DFT results

r2SCAN-D4/SMD//B3LYP-D4 predicts that water-induced Ge–O bond scission in the SiGe-oxide model cluster Ge(OH)<sub>3</sub>-OSiH<sub>3</sub> in aqueous media (extra explicit H2O: 2, medium: pure water, mechanism: associative) (remark: this method missed its lab check) has a Gibbs free energy of the reactant complex relative to the separated reactants at 25 °C of 10.4 kJ/mol, a free energy of intermediate 1 (adduct) at 25 °C with respect to the separated reactants of 19.4 kJ/mol, a second-intermediate free energy referenced to the free reactants (adduct, 25 °C) of 41.3 kJ/mol, a free energy of the third transition state (2 hydrogen transfers) relative to the isolated reactants at 25 °C of 41.6 kJ/mol, a Gibbs free energy of the third intermediate (adduct) relative to the separated reactants at 25 °C of 36.0 kJ/mol and a Gibbs energy ΔG of the post-reactive complex relative to the reactants at infinite separation (25 °C) of 16.2 kJ/mol.
ωB97M-V/C-PCM//B3LYP-D4 gives the scission of the Si-N bond of SiF<sub>3</sub>-N(SiH<sub>3</sub>)<sub>2</sub> (a Si3N4 model cluster) by HF<sub>2</sub>⁻ in aqueous solution (extra explicit waters: 6, etchant: 1 M, mechanism: associative) (remark: this method missed its lab check) a Gibbs free energy of the reactant complex relative to the separated reactants at 25 °C of 37.3 kJ/mol, a free energy of intermediate 1 (adduct) at 25 °C with respect to the separated reactants of -19.5 kJ/mol, a ΔG‡ of TS2 (Si–F bond making with H transfer, 25 °C) measured from the separated reactants of 14.4 kJ/mol, a second-intermediate free energy referenced to the free reactants (adduct, 25 °C) of -13.7 kJ/mol, a free energy of the third transition state (2 hydrogen transfers) relative to the isolated reactants at 25 °C of 3.9 kJ/mol and a Gibbs free energy of the third intermediate (adduct) relative to the separated reactants at 25 °C of -63.3 kJ/mol.
ωB97M-V/C-PCM//B3LYP-D4 gives neutral Si–N hydrolysis of Si(NH<sub>2</sub>)<sub>2</sub>(OH)-NHSiH<sub>3</sub> (Si3N4 cluster model) in water (extra explicit H2O: 6, medium: pure water, mechanism: associative) (remark: this method missed its lab check) a Gibbs free energy of the reactant complex relative to the separated reactants at 25 °C of 24.1 kJ/mol, a free energy of intermediate 1 (adduct) at 25 °C with respect to the separated reactants of 54.4 kJ/mol, a second-intermediate free energy referenced to the free reactants (adduct, 25 °C) of 55.6 kJ/mol, a Gibbs free energy of the third intermediate (adduct) relative to the separated reactants at 25 °C of -7.2 kJ/mol, a Gibbs free energy of the fourth transition state (H transfer) relative to the separated reactants at 25 °C of 33.4 kJ/mol and a relative Gibbs energy of intermediate 4 (adduct, 25 °C, separated reactants taken as zero) of 37.7 kJ/mol.
ωB97M-V/SMD//B3LYP-D4 gives the aqueous cleavage of the Si-C bond of Si(OSiH3)2(OH)-CH3 (a cluster model of a low-k organosilicate) by NH2O⁻ (3 further explicit waters, etchant at 1 mol/L, associative path) (remark: this method missed its lab check) a Gibbs free energy of the reactant complex relative to the separated reactants at 25 °C of -19.0 kJ/mol, a Gibbs energy of the first transition state relative to the separated reactants (2 Si-O bonds form and H transfer, 25 °C) of 107.1 kJ/mol, a G<sub>rel</sub> of the intermediate (adduct, 25 °C, separated reactants as reference) of 63.1 kJ/mol, a Gibbs energy of the Si–C cleavage/H-transfer transition state (TS2) at 25 °C measured from the reactants at infinite separation of 127.7 kJ/mol and a Gibbs energy ΔG of the post-reactive complex relative to the reactants at infinite separation (25 °C) of -94.9 kJ/mol.
PBE0-D3(BJ)/SMD//B3LYP-D4 predicts that the scission of the Si-N bond of Si(NH<sub>2</sub>)F<sub>2</sub>-NHSiH<sub>3</sub> (a Si3N4 model cluster) by H<sub>2</sub>F<sub>3</sub>⁻ in aqueous solution (extra explicit waters: 3, etchant: 1 M, mechanism: associative) (remark: this method missed its lab check) has a Gibbs free energy of the reactant complex relative to the separated reactants at 25 °C of 26.1 kJ/mol, a G(TS1) − G(separated reactants) for Si–F bond formation with H transfer at 25 °C of 36.4 kJ/mol, a free energy of intermediate 1 (adduct) at 25 °C with respect to the separated reactants of 2.2 kJ/mol, a relative Gibbs energy of TS2 (3 H transfers, 25 °C, separated reactants = 0) of 10.6 kJ/mol, a second-intermediate free energy referenced to the free reactants (adduct, 25 °C) of -38.7 kJ/mol and a Gibbs free energy of TS3 (Si-O bond formation) relative to the separated reactants at 25 °C of -4.6 kJ/mol.
PBE0-D3(BJ)/SMD//B3LYP-D4 gives scission of the Si-O bond of SiH(CH<sub>3</sub>)<sub>2</sub>-OSiH<sub>3</sub> by water in aqueous medium, with SiH(CH<sub>3</sub>)<sub>2</sub>-OSiH<sub>3</sub> a cluster model of a silylated oxide or low-k film (3 additional explicit water molecules, pure water, direct pathway without an adduct) (remark: this method missed its lab check) a Gibbs free energy of the reactant complex relative to the separated reactants at 25 °C of 21.3 kJ/mol, a transition-state free energy relative to infinitely separated reactants at 25 °C (new Si–O bond forms as old Si–O bond breaks, with 4 H transfers) of 114.6 kJ/mol and a Gibbs energy ΔG of the post-reactive complex relative to the reactants at infinite separation (25 °C) of 25.4 kJ/mol.
ωB97M-V/SMD//B3LYP-D4 predicts that OH⁻-induced cleavage of the Si-C bond of SiF<sub>3</sub>-CH<sub>2</sub>F in water (cluster model of an as-deposited or plasma-treated low-k film) (extra explicit waters: 3, etchant: 1 M, mechanism: associative) (remark: this method missed its lab check) has a Gibbs free energy of the reactant complex relative to the separated reactants at 25 °C of 28.4 kJ/mol, a G<sub>rel</sub> of the intermediate (adduct, 25 °C, separated reactants as reference) of -83.8 kJ/mol, a Gibbs energy of the second transition state relative to the separated reactants, Si–O forms, Si–C breaks and H transfer, 25 °C of 52.6 kJ/mol and a Gibbs energy ΔG of the post-reactive complex relative to the reactants at infinite separation (25 °C) of -185.3 kJ/mol.
LC-ωPBE-D3(BJ)/SMD//B3LYP-D4 predicts that the aqueous cleavage of the Si-O bond of Si(OSi(OH)3)2(OH)-OSi(OH)3 (a cluster model of SiO2) by H3PO4 (extra explicit waters: 3, etchant: 1 M, mechanism: associative) (remark: this method missed its lab check) has a Gibbs free energy of the reactant complex relative to the separated reactants at 25 °C of 1.1 kJ/mol, a Gibbs free energy change at 25 °C from the separated reactants to transition state 1 (Si-O bond-forming step) of 66.8 kJ/mol, a free energy of intermediate 1 (adduct) at 25 °C with respect to the separated reactants of 57.7 kJ/mol, a ΔG‡(TS2, H transfer) measured from the separated reactants at 25 °C of 60.3 kJ/mol, a second-intermediate free energy referenced to the free reactants (adduct, 25 °C) of 55.0 kJ/mol and a ΔG(TS3, Si–O cleavage) vs. separated reactants at 25 °C of 58.7 kJ/mol.
ωB97M-V/SMD//B3LYP-D4 predicts that HO<sub>2</sub>⁻ attack on the Ti-N bond of TiF<sub>3</sub>-NH<sub>2</sub> in water, with the O-O bond of HO<sub>2</sub>⁻ kept intact (cluster model of an oxidised Ti nitride surface) (pathway with the entering group first bound to the metal, at 1 M etchant with 3 more explicit waters) (remark: this method missed its lab check; includes the metal's uptake of water; the metal may hold too few waters) has a Gibbs free energy of the reactant complex relative to the separated reactants at 25 °C of -152.0 kJ/mol, a Gibbs free energy change at 25 °C from the separated reactants to transition state 1 (Ti-O bond-forming step) of -116.8 kJ/mol, a G(intermediate) − G(separated reactants) at 25 °C (bond intact, new non-aqua ligand on the metal) of -147.9 kJ/mol, a Gibbs free energy of TS2 (Ti–N bond cleavage) relative to the separated reactants at 25 °C of -113.5 kJ/mol and a Gibbs energy ΔG of the post-reactive complex relative to the reactants at infinite separation (25 °C) of -170.4 kJ/mol.
ωB97M-V/C-PCM//B3LYP-D4 gives the breaking of the Ti-O bond in a cluster model of TiO<sub>2</sub>, Ti(OH)<sub>3</sub>-OTi(OH)<sub>3</sub>, on reaction with HF in the aqueous phase (pathway with the entering group first bound to the metal, at 1 M etchant with 6 more explicit waters) (remark: this method missed its lab check; includes the metal's uptake of water; the metal may hold too few waters; forms with a further bridge, which can be much lower, were left out) a Gibbs free energy of the reactant complex relative to the separated reactants at 25 °C of -33.0 kJ/mol, a Gibbs free energy change at 25 °C from the separated reactants to transition state 1 (Ti-F bond-forming step) of 5.2 kJ/mol, a G(intermediate) − G(separated reactants) at 25 °C (bond intact, new non-aqua ligand on the metal) of -66.9 kJ/mol, a Gibbs free energy of TS2 (Ti–O bond cleavage) relative to the separated reactants at 25 °C of -9.4 kJ/mol and a Gibbs energy ΔG of the post-reactive complex relative to the reactants at infinite separation (25 °C) of -15.3 kJ/mol.
LC-ωPBE-D3(BJ)/SMD//B3LYP-D4 predicts that the aqueous cleavage of the In-O bond of [In(OH)3-OSi(OH)3]⁻ (a cluster model of a silicate of In) by HF2⁻ (3 further explicit waters, etchant at 1 mol/L, a path on which the metal first binds the new group) (remark: this method missed its lab check; continuum solvation is poor at so high a charge; includes the metal's uptake of water; the metal may hold too few waters; forms with a further bridge, which can be much lower, were left out) has a Gibbs free energy of the reactant complex relative to the separated reactants at 25 °C of -7.0 kJ/mol, a Gibbs free energy change at 25 °C from the separated reactants to transition state 1 (In-F bond-forming step) of 10.1 kJ/mol and a Gibbs energy ΔG at 25 °C of the third TS referenced to the separated reactants (In–O bond rupture accompanied by 2 hydrogen transfers) of 2.7 kJ/mol.
PBE0-D3(BJ)/SMD//B3LYP-D4 predicts that the aqueous cleavage of the Si-P bond of SiH2(OH)-PH2 (a cluster model of phosphorus-doped silicon) by water (helped by NH3) (extra explicit waters: 3, etchant: 1 M, mechanism: associative) (remark: this method missed its lab check) has a Gibbs free energy of the reactant complex relative to the separated reactants at 25 °C of 9.3 kJ/mol, a G(TS1) − G(separated reactants) for Si–O bond formation with H transfer at 25 °C of 44.0 kJ/mol, a free energy of intermediate 1 (adduct) at 25 °C with respect to the separated reactants of 34.3 kJ/mol, a Gibbs free energy of TS2 (Si–P bond cleavage) relative to the separated reactants at 25 °C of 41.7 kJ/mol, a Gibbs energy of the 2nd intermediate with respect to the infinitely separated reactants at 25 °C (bond ruptured, new group attached to the centre) of 9.2 kJ/mol and a G<sub>rel</sub> of the 3rd TS (H transfer, T = 25 °C, zero at separated reactants) of 14.1 kJ/mol.